DFT results

Within GGA-PBEsol, InAl₃SbAs₃ [P3m1] ((101̄0)-plane biaxial strain: +1.5%) is found to have a minimum optical phonon frequency ω_min at the Γ point (imaginary modes negative) of 37.80 cm-1.
MgTiAu₄ [Cmmm] was studied in GGA-PBEsol, where its density of states within about 0.2 eV of the Fermi energy equals 0.378 states/eV per atom, its Hill shear modulus equals 46.00 GPa, its polycrystalline Young's modulus (Hill) equals 125.1 GPa, its Voigt-Reuss-Hill Poisson ratio ν_VRH equals 0.359, its speed of sound (longitudinal, polycrystalline) equals 3.832 km/s and its polycrystalline transverse sound velocity equals 1.795 km/s.
MgFeGa [I4mm] was studied in r2SCAN meta-GGA (remark: not the ground state; doubtful; without LO-TO splitting), where its maximum zone-center phonon frequency (no LO-TO splitting) equals 271 cm-1.
Within HSE06 hybrid DFT, Ga₅N₃P₂ [R3̄m] is found to have a density of states within about 0.2 eV of the Fermi energy of 0.198 states/eV per atom.